Computed values

Compound & Space group & Theory & Remark & Result \\
\hline
La₂ThO₄Te & P4/mmm & r²SCAN & - & elongation of the equilibrium crystal shape 1; flatness of the Wulff polyhedron 1.37; surface energy weighted by Wulff facet area fractions 0.741 J/m^2; E_f of a 5 nm nanoparticle -3.498 eV atom⁻¹; equilibrium morphology sphericity 0.86 \\
Ta₃Te₄ & P6₃/m & r²SCAN+rVV10 & - & elongation of the equilibrium crystal shape 1.29; flatness of the Wulff polyhedron 1; largest {hkl} Wulff area fraction 48 %; surface energy weighted by Wulff facet area fractions 0.729 J/m^2; E_f of a 5 nm nanoparticle -0.197 eV atom⁻¹; equilibrium morphology sphericity 0.94 \\
anglesite (PbSO₄) & - & r²SCAN & - & elongation of the equilibrium crystal shape 1.14; flatness of the Wulff polyhedron 1.08; largest {hkl} Wulff area fraction 38 %; surface energy weighted by Wulff facet area fractions 0.32 J/m^2; E_f of a 5 nm nanoparticle -1.552 eV atom⁻¹; equilibrium morphology sphericity 0.911 \\
Li8BiSb2 & Immm & r²SCAN+rVV10 & - & elongation of the equilibrium crystal shape 1; flatness of the Wulff polyhedron 1.062; largest {hkl} Wulff area fraction 34 %; surface energy weighted by Wulff facet area fractions 0.57 J/m^2; E_f of a 5 nm nanoparticle -0.563 eV atom⁻¹; equilibrium morphology sphericity 0.92 \\
Bi₈Te₉ & R3̄m & r²SCAN+rVV10 & - & elongation of the equilibrium crystal shape 1; flatness of the Wulff polyhedron 2.89; largest {hkl} Wulff area fraction 58 %; surface energy weighted by Wulff facet area fractions 0.30 J/m^2; E_f of a 5 nm nanoparticle -0.136 eV atom⁻¹; equilibrium morphology sphericity 0.76 \\
Ag₃Zr₂F₁₄ & P1̄ & r²SCAN & - & elongation of the equilibrium crystal shape 1.137; flatness of the Wulff polyhedron 1.22; largest {hkl} Wulff area fraction 25 %; surface energy weighted by Wulff facet area fractions 0.42 J/m^2; E_f of a 5 nm nanoparticle -2.679 eV atom⁻¹; equilibrium morphology sphericity 0.88 \\
Nb₂InB & P6₃/mmc & r²SCAN & - & elongation of the equilibrium crystal shape 1; flatness of the Wulff polyhedron 1.04; largest {hkl} Wulff area fraction 36.9 %; surface energy weighted by Wulff facet area fractions 2.15 J/m^2; E_f of a 5 nm nanoparticle -0.189 eV atom⁻¹; equilibrium morphology sphericity 0.93 \\
MgAl2SiN4 & I-42m & r²SCAN & - & elongation of the equilibrium crystal shape 1; flatness of the Wulff polyhedron 1.01; largest {hkl} Wulff area fraction 63 %; surface energy weighted by Wulff facet area fractions 2.397 J/m^2; E_f of a 5 nm nanoparticle -1.249 eV atom⁻¹; equilibrium morphology sphericity 0.90 \\
Ba(BF₄)F & Pmn2₁ & r²SCAN & - & elongation of the equilibrium crystal shape 1.04 \\
Y₄ZnI₅ & C2/m & r²SCAN+rVV10 & - & elongation of the equilibrium crystal shape 2.21; flatness of the Wulff polyhedron 1.231; largest {hkl} Wulff area fraction 44 %; surface energy weighted by Wulff facet area fractions 0.34 J/m^2; E_f of a 5 nm nanoparticle -1.097 eV atom⁻¹; equilibrium morphology sphericity 0.78 \\
Ni₁₃Pt₂ & P1̄ & r²SCAN & - & elongation of the equilibrium crystal shape 1.09; flatness of the Wulff polyhedron 1.03; largest {hkl} Wulff area fraction 16 %; surface energy weighted by Wulff facet area fractions 2.032 J/m^2; E_f of a 5 nm nanoparticle 0.232 eV atom⁻¹; equilibrium morphology sphericity 0.94 \\
GaSn₂Sb & I4̄2d & r²SCAN+rVV10 & - & elongation of the equilibrium crystal shape 1; flatness of the Wulff polyhedron 1.017; surface energy weighted by Wulff facet area fractions 0.65 J/m^2; E_f of a 5 nm nanoparticle 0.145 eV atom⁻¹; equilibrium morphology sphericity 0.94 \\
full-Heusler LiRhGa₂ & - & r²SCAN+rVV10 & - & elongation of the equilibrium crystal shape 1; flatness of the Wulff polyhedron 1; surface energy weighted by Wulff facet area fractions 1.264 J/m^2; E_f of a 5 nm nanoparticle -0.441 eV atom⁻¹; equilibrium morphology sphericity 0.96 \\
AuGeTe & Pmn21 & r²SCAN+rVV10 & - & elongation of the equilibrium crystal shape 1.15; flatness of the Wulff polyhedron 2.967; largest {hkl} Wulff area fraction 57 %; surface energy weighted by Wulff facet area fractions 0.40 J/m^2; E_f of a 5 nm nanoparticle 0.084 eV atom⁻¹; equilibrium morphology sphericity 0.76 \\
Hf2Zn3Al3 & Pmmm & r²SCAN & - & elongation of the equilibrium crystal shape 1.01; flatness of the Wulff polyhedron 1.021; largest {hkl} Wulff area fraction 25 %; surface energy weighted by Wulff facet area fractions 1.90 J/m^2; E_f of a 5 nm nanoparticle -0.161 eV atom⁻¹; equilibrium morphology sphericity 0.97 \\
La₇Bi₃N₂ & I4/mmm & r²SCAN+rVV10 & - & elongation of the equilibrium crystal shape 1; flatness of the Wulff polyhedron 1.511; largest {hkl} Wulff area fraction 41 %; surface energy weighted by Wulff facet area fractions 0.74 J/m^2; E_f of a 5 nm nanoparticle -1.027 eV atom⁻¹; equilibrium morphology sphericity 0.88 \\
La₂Pd₂In & P4/mbm & r²SCAN+rVV10 & - & elongation of the equilibrium crystal shape 1; flatness of the Wulff polyhedron 1.04; largest {hkl} Wulff area fraction 41 %; surface energy weighted by Wulff facet area fractions 1.152 J/m^2; E_f of a 5 nm nanoparticle -0.662 eV atom⁻¹; equilibrium morphology sphericity 0.95 \\
BaHf(PO₄)₂ & C2/m & r²SCAN & - & elongation of the equilibrium crystal shape 1; flatness of the Wulff polyhedron 1.48; largest {hkl} Wulff area fraction 53 %; surface energy weighted by Wulff facet area fractions 0.75 J/m^2; E_f of a 5 nm nanoparticle -3.006 eV atom⁻¹; equilibrium morphology sphericity 0.862 \\
La3Ni2Sn3 & Cmcm & r²SCAN+rVV10 & - & elongation of the equilibrium crystal shape 1.21; flatness of the Wulff polyhedron 1.107; largest {hkl} Wulff area fraction 23 %; surface energy weighted by Wulff facet area fractions 1.03 J/m^2; E_f of a 5 nm nanoparticle -0.515 eV atom⁻¹; equilibrium morphology sphericity 0.92 \\
MgZn2-type HfAl₂ & - & r²SCAN & - & elongation of the equilibrium crystal shape 1.03; flatness of the Wulff polyhedron 1; largest {hkl} Wulff area fraction 25 %; surface energy weighted by Wulff facet area fractions 1.79 J/m^2; E_f of a 5 nm nanoparticle -0.278 eV atom⁻¹; equilibrium morphology sphericity 0.98 \\
alpha-SnWO₄ & - & r²SCAN & - & elongation of the equilibrium crystal shape 1.162; flatness of the Wulff polyhedron 1.06; largest {hkl} Wulff area fraction 46 %; surface energy weighted by Wulff facet area fractions 0.38 J/m^2; E_f of a 5 nm nanoparticle -1.980 eV atom⁻¹; equilibrium morphology sphericity 0.91 \\
CuBS2 & I-42d & r²SCAN & - & elongation of the equilibrium crystal shape 1.29; flatness of the Wulff polyhedron 1; largest {hkl} Wulff area fraction 54 %; surface energy weighted by Wulff facet area fractions 0.41 J/m^2; E_f of a 5 nm nanoparticle -0.397 eV atom⁻¹; equilibrium morphology sphericity 0.89 \\
Sc₂TaN₃ & Pnma & r²SCAN+rVV10 & - & elongation of the equilibrium crystal shape 1; flatness of the Wulff polyhedron 1.073; surface energy weighted by Wulff facet area fractions 1.79 J/m^2; E_f of a 5 nm nanoparticle -1.796 eV atom⁻¹; equilibrium morphology sphericity 0.82 \\
NdCo₄Sn₆ & I4̄2m & r²SCAN+rVV10 & - & elongation of the equilibrium crystal shape 1.1; flatness of the Wulff polyhedron 1; largest {hkl} Wulff area fraction 22 %; surface energy weighted by Wulff facet area fractions 1.26 J/m^2; E_f of a 5 nm nanoparticle 0.007 eV atom⁻¹; equilibrium morphology sphericity 0.97 \\
CePt3B & P4mm & r²SCAN & - & elongation of the equilibrium crystal shape 1; flatness of the Wulff polyhedron 1.057; largest {hkl} Wulff area fraction 67 %; surface energy weighted by Wulff facet area fractions 1.36 J/m^2; E_f of a 5 nm nanoparticle -0.790 eV atom⁻¹; equilibrium morphology sphericity 0.92 \\
Ba2SeO5 & I4mm & r²SCAN+rVV10 & - & elongation of the equilibrium crystal shape 1; flatness of the Wulff polyhedron 1.09 \\
NbSi & Cmcm & r²SCAN & - & elongation of the equilibrium crystal shape 1.22; flatness of the Wulff polyhedron 1.06; largest {hkl} Wulff area fraction 81 %; surface energy weighted by Wulff facet area fractions 1.462 J/m^2; E_f of a 5 nm nanoparticle -0.414 eV atom⁻¹; equilibrium morphology sphericity 0.86 \\
NaSr₂Ta₃O₉ & P3̄m1 & r²SCAN+rVV10 & - & elongation of the equilibrium crystal shape 1; flatness of the Wulff polyhedron 1; largest {hkl} Wulff area fraction 26 %; surface energy weighted by Wulff facet area fractions 1.526 J/m^2; E_f of a 5 nm nanoparticle -2.973 eV atom⁻¹; equilibrium morphology sphericity 0.97 \\
Zr2CTe & P63/mmc & r²SCAN & - & elongation of the equilibrium crystal shape 1; flatness of the Wulff polyhedron 1.233; largest {hkl} Wulff area fraction 35 %; surface energy weighted by Wulff facet area fractions 1.28 J/m^2; E_f of a 5 nm nanoparticle -0.864 eV atom⁻¹; equilibrium morphology sphericity 0.94 \\
Ca₂YO₃ & Immm & r²SCAN & - & elongation of the equilibrium crystal shape 1.02; flatness of the Wulff polyhedron 1.02; largest {hkl} Wulff area fraction 35 %; surface energy weighted by Wulff facet area fractions 0.727 J/m^2; E_f of a 5 nm nanoparticle -3.045 eV atom⁻¹; equilibrium morphology sphericity 0.92 \\
sulvanite Cu3NbSe4 & P-43m & r²SCAN+rVV10 & - & elongation of the equilibrium crystal shape 1; flatness of the Wulff polyhedron 1; surface energy weighted by Wulff facet area fractions 0.648 J/m^2; E_f of a 5 nm nanoparticle -0.456 eV atom⁻¹ \\
Rb₂Hg₃Se₄ & Ibam & r²SCAN+rVV10 & with most of the surface rearranged & elongation of the equilibrium crystal shape 1.28; flatness of the Wulff polyhedron 1.1; largest {hkl} Wulff area fraction 48 %; surface energy weighted by Wulff facet area fractions 0.33 J/m^2; E_f of a 5 nm nanoparticle -0.634 eV atom⁻¹; equilibrium morphology sphericity 0.93 \\